| Formula | Symmetry | Case | Theory | Remark | Result |
|---|---|---|---|---|---|
| ordered AuBr$_{1.5}$Cl$_{0.5}$ | No. 6 | - | BEEF-vdW | doubtful: it relaxed to a cell whose proportions differ from the given one's by over 8% | electronic density of states near the Fermi level (within about 0.2 eV) 0.848 states/eV per atom |
| PdAuPtSn$_2$ | No. 156 | - | r²SCAN | - | electronic density of states near the Fermi level (within about 0.2 eV) 0.318 states/eV per atom |
| MoPd$_4$ | No. 87 | - | DFT-LDA | - | electronic density of states near the Fermi level (within about 0.2 eV) 0.795 states/eV per atom |
| HfBi$_2$ | No. 129 | - | r²SCAN | - | electronic density of states near the Fermi level (within about 0.2 eV) 0.376 states/eV per atom |
| BaMgAg2Al2 | P-3m1 | - | r2SCAN+SOC | - | electronic density of states near the Fermi level (within about 0.2 eV) 0.419 states/eV per atom |
| Ti$_2$PdCu | No. 123 | using the Sc$_2$PdCu cell parameters | r2SCAN+rVV10 | - | electronic density of states near the Fermi level (within about 0.2 eV) 1.038 states/eV per atom; average electron speed at the Fermi level 2.970 10⁵ m/s; spin polarization near E$_F$ 25.39 %; max. atomic spin moment m$_s$ 0.757 μB |
| Ti$_2$MoNbRu$_4$ | No. 123 | - | GGA-PBEsol | - | electronic density of states near the Fermi level (within about 0.2 eV) 1.078 states/eV per atom; VRH shear modulus G 75.45 GPa; polycrystalline Young's modulus (Hill) 205.8 GPa; elastic tensor component C$_{11}$ 360.0 GPa; elastic tensor component C$_{12}$ 191.7 GPa; elastic tensor component C$_{13}$ 221.4 GPa |
| YNiGe | No. 129 | - | rSCAN | - | electronic density of states near the Fermi level (within about 0.2 eV) 0.838 states/eV per atom |
| TiRhAl$_5$ | No. 123 | - | DFT-LDA | - | electronic density of states near the Fermi level (within about 0.2 eV) 0.388 states/eV per atom |
| Y$_2$Ni$_2$Te | No. 187 | - | LDA+U+SOC | - | electronic density of states near the Fermi level (within about 0.2 eV) 1.182 states/eV per atom |
| BaRuAs | P4/nmm | -2% biaxial strain in the (001) plane | r²SCAN | - | electronic density of states near the Fermi level (within about 0.2 eV) 0.624 states/eV per atom; strain energy 8.641 meV per atom; mean in-plane stress σ$_∥$ (positive = tensile) -2.375 GPa |
| La$_2$AgAuIn$_2$Ga$_4$ | No. 5 | - | r²SCAN | - | electronic density of states near the Fermi level (within about 0.2 eV) 0.289 states/eV per atom |
| GaRh$_3$ | No. 139 | - | HSE | - | electronic density of states near the Fermi level (within about 0.2 eV) 0.316 states/eV per atom; average electron speed at the Fermi level 4.047 10⁵ m/s |
| InGaPSb | No. 160 | using the InGaAsSb cell parameters | GGA-PBEsol | - | electronic density of states near the Fermi level (within about 0.2 eV) 0.147 states/eV per atom |
| Rh$_3$PdGa$_2$ | No. 10 | - | GGA-PBEsol | - | electronic density of states near the Fermi level (within about 0.2 eV) 0.688 states/eV per atom; VRH shear modulus G 83.40 GPa; polycrystalline Young's modulus (Hill) 222.3 GPa; isotropic Poisson ratio (VRH) 0.333; longitudinal wave speed c$_L$ in a polycrystal 5.450 km s⁻¹; v$_t$ (polycrystal) 2.727 km s⁻¹ |
| WRuIr2 | P4/mmm | on the lattice of WRuNi2 | MS-B86bl | - | electronic density of states near the Fermi level (within about 0.2 eV) 0.418 states/eV per atom; average electron speed at the Fermi level 6.299 10⁵ m/s |